{"formula": "4H-SiC (11-20) surface with all dangling bonds capped by H", "case": "neutral B atom on Si's site, 1.07 nm² slab cell", "xc": "HSE06-D3(BJ)//r2SCAN+rVV10", "remark": "r2SCAN+rVV10 missed its lab check; includes a rearrangement of the surface; its electronic state is in doubt; may include the trapping of the dopant's carrier", "segregation energy from the fifth atomic layer to the second atomic layer (negative if favourable) [eV]": -0.48}
{"formula": "cassiterite (SnO2)", "case": "N at the O position, q = +1, S = 1, approx. Cs point group", "xc": "r2SCAN on HSE06 geometries", "remark": "this charge is never the stable one", "net spin magnetization summed over all N sites [electrons]": 1.59, "net spin magnetization summed over all O sites [electrons]": 0.44, "net spin magnetization summed over all Sn sites [electrons]": -0.02}
{"formula": "beta-Si3N4", "case": "pair made of P at the Si position and interstitial H, M_tot = 1 μ_B at q = +1, M_tot = 0 μ_B at q = 0", "xc": "HISS", "remark": "it has rearranged away from the named sites; one charge is never the lowest (negative U)", "generalized coordinate change ΔQ, charge states +1/0 [amu^½ Å]": 1.93, "largest atom displacement on changing charge state, +1/0 [angstrom]": 0.56}
{"formula": "diamond cubic Si", "sg": "Fd-3m, No. 227", "case": "pair made of a substitutional S impurity and interstitial O, charge +2, atom: Si with 1 O at 1.60 Å, 2 Si at 2.33 Å and 1 S at 2.37 Å, 1.6 Å from the defect", "xc": "PBEsol ΔSCF on r2SCAN geometries", "remark": "such values missed their lab check; one k-point can split like atoms by about 0.3 eV; the frozen core may make Si's shifts 10 to 20% too large; less sure, as charge may have moved towards the hole", "Si 2p core-level shift relative to the perfect crystal [eV]": 1.98}